Calculated properties

| formula | case | theory | remark | rms electron–impurity matrix element times supercell volume at momentum transfer 0.81 Å⁻¹, 1.69 eV from the band edge [eV Å³] |
|---|---|---|---|---|
| Zn2SnO4 (P4122) with Ce at 1.5×10²¹ cm⁻³ on 6.25% of Zn sites | periodic array of neutral dopants, site beside 4 O, at the undoped r2SCAN lattice, site symmetry 2, no spin-orbit coupling | r2SCAN | not checked against measurements | 9 |